Computed values

r²SCAN+SOC run on GeBi2Te4 in R3m, sheet, 1 layer (remark: doubtful: it includes the strain energy of another functional's geometry) finished: formation energy per atom = -0.1 eV atom⁻¹
PBE+D4 run on Heusler LaCu2In (110) surface, 7.2 Å thick film finished: density of states within about 0.2 eV of the Fermi energy = 0.641 states/eV per atom
PBE run on rhombohedral ordered In0.2Ga0.8N in R3m, No. 160, neutral missing gallium atom (site 4 of 4), 30-atom simulation cell, with respect to the elemental phases finished: E_form = 6.7 eV
r²SCAN+D3(BJ)-ATM+SOC run on 6R-TaS2 in R3m, No. 160, two-dimensional (2D) nanosheet, N = 3 layers finished: density of states within about 0.2 eV of the Fermi energy = 0.571 states/eV per atom
MACE-MPA-0 (machine-learned potential) run on trigonal GaSc2N3 in P-3m1, No. 164, tin incorporated on the gallium sublattice, 1 of 4 replaced finished: substitutional energy = 1.3 eV
vdW-DF-cx run on orthorhombic Si3Ge2C3 (110) surface in Fmm2, No. 42, 9.5 Å thick film finished: E_vac − E_CBM = 4.7 eV
LAK run on tetragonal ordered SrSe0.5S0.5 in P4/mmm, No. 123 finished: enthalpy of mixing ΔH_mix from the Fm-3m end members SrSe and SrS = 15.70 meV per atom
PBEsol run on orthorhombic ordered Sc0.6In0.4N in Immm, No. 71, titanium incorporated on the scandium sublattice (site 1 of 2), 1 of 9 replaced finished: theoretical largest eigenvalue gap in the neighborhood of the Fermi level = 0.806 eV, theoretical HOMO-LUMO energy gap ΔEHL = 0.000 eV